Computed values

Calculations on an O atom (neighbours Ga at 1.86 Å (which has 3 O), Zn at 1.93 Å (4 O), In at 2.15 Å (5 O); 2.1 Å from the defect) at an O vacancy (charge 0; the missing O was bonded to 3 Ga; nearest metals Ga at 1.7 Å, Ga at 1.9 Å, Ga at 2.4 Å, Ga at 2.8 Å and Zn at 3.3 Å) in InGaZnO4 (amorphous, quench rate = 3 K/ps) (1 eV smearing, energy calibration from the experimental ZnO peak position) with r2SCAN with half a core hole (remark: not checked against measurements; a learned potential made the glass) yield a σ_peak of the O K-edge absorption (single peak) of 1.00 Mb.
With RPBE//r2SCAN+rVV10, we obtain for the removal of one surface atom as SiCl3(g) on Si(111), with one H on each top Si atom, after adsorbing 2.6 HCl per nm² (1.15 nm² cell) (remark: not checked against measurements; a rebuilt layer, which a real surface needn't reach; an upper bound) a ΔE_removal at the most favorable site found, with any ligands drawn from the surface of 2.18 eV.
Calculations on the Ti_i defect in B-tantalum pentoxide with G₀W₀@r2SCAN + r2SCAN relaxation energies (remark: a lower state may be missing; less sure for a partly filled d or f shell; a charge may not be stable; the host's gap is unsure; a doubtful quasiparticle; not converged with the cell's size; not checked against measurements) yield a (1+/0) charge transition level above the VBM of 4.32 eV.
Calculations on a C atom (in C3H8HfN; bonded to 3 H and N) of the adsorbed product of the step O-H* + (O)2Hf(NEtMe)2* → (O)3Hf(NEtMe)* + HNEtMe (earlier: Hf(NEtMe)4 binds at O-H and loses NEtMe as HNEtMe, then the grafted group loses NEtMe as HNEtMe to another O-H) on hydroxylated monoclinic HfO2(-111), with 2.3 terminal OH and 2.3 bridging OH per nm² (coverage 0.76 per nm²) with r2SCAN+rVV10 (remark: the product may have lower forms) yield a d_min(C–H) of 1.09 Å, a C-H bond length (max) of 1.10 Å, a d(C–N) of 1.45 Å and a height z (z = 0 at the top heavy atom of the adsorbate-free surface) of 3.5 Å.
Calculations on Cu(C3H2O4)(OH)²⁻ (aq) (T-shaped, singlet, ligand bound by 2 carboxyl O; ligand, in any protonation state: malonate) with ωB97M-V/SMD//B3LYP-D4 with no outer waters yield an IAO-derived charge on the copper atom of 0.68 e, an intrinsic atomic orbital charge on the malonate ligand of -1.85 e, an IAO charge on the hydroxide ligand of -0.83 e and an intrinsic atomic orbital (IAO) charge of the most positive hydrogen of 0.365 e.
With ωB97M-V//ωB97X-D3(BJ), we obtain for the gas-phase Br-loss channel [GeClBr3]⁺ → [GeClBr2]⁺ + Br (remark: not checked against measurements) an energy of dissociation at 0 K of 0.86 eV.
With r2SCAN+rVV10, we obtain for a single Cu adatom at an A step (with a square microfacet) of fcc Co(111) (remark: this method missed its lab check on barriers) an upper-terrace diffusion barrier (hopping) of 0.066 eV, a diffusion barrier for hopping along the lower step edge of 0.337 eV, a step-down diffusion barrier via the hopping mechanism, relative to the upper-edge site of 0.703 eV, an Ehrlich–Schwöbel barrier via hopping (saddle-point energy at the step minus that on the terrace) of 0.658 eV, a step-down diffusion barrier via atomic exchange, relative to the upper-edge site of 0.476 eV and an Ehrlich–Schwoebel barrier for exchange (step-descent saddle energy minus terrace saddle energy) of 0.431 eV.
Calculations on an O atom (bonded to 2 In and 2 Zn; 3.25 Å from the defect) at an O vacancy (charge 0; the missing O was bonded to 3 In and 1 Zn; nearest metals Zn at 1.6 Å, In at 2.0 Å, In at 2.2 Å, In at 2.4 Å and In at 3.6 Å) in amorphous multicomponent oxide with In, Ga and Zn cations in a mole ratio of 5:1:3 with HSE06 on r2SCAN geometries (remark: such values missed their lab check; a learned potential made the glass; it may ionize in a larger cell) yield a ¹⁷O quadrupolar coupling constant C_Q of 2.83 MHz.